{"formula": "KAu2", "sg": "Imma", "xc": "HSE06", "elastic Debye temperature [K]": 138.5}
{"formula": "ordered Mg0.2Zn0.8S", "sg": "R3m", "xc": "PBEsol", "elastic Debye temperature [K]": 346.3}
{"formula": "Pb2Sb2O7", "sg": "C2/m", "xc": "SOGGA", "elastic Debye temperature [K]": 163.7}
{"formula": "RbY2TlSe4 (rubidium yttrium thallium selenide)", "sg": "P-6m2", "xc": "PBEsol", "elastic Debye temperature [K]": 221.8}
{"formula": "intermetallic Hf2WIn", "sg": "P4/mmm", "xc": "PBEsol", "elastic Debye temperature [K]": 267.7}
{"formula": "Hf2Nb5VS12", "sg": "P1", "xc": "MACE-MPA-0 (machine-learned potential)", "elastic Debye temperature [K]": 290.1}
{"formula": "CsRb2NbSe3Te", "sg": "Cm", "xc": "PBEsol", "elastic Debye temperature [K]": 119.7}
{"formula": "Ga2Al2N3As", "sg": "Cmm2", "xc": "r²SCAN", "elastic Debye temperature [K]": 582.6}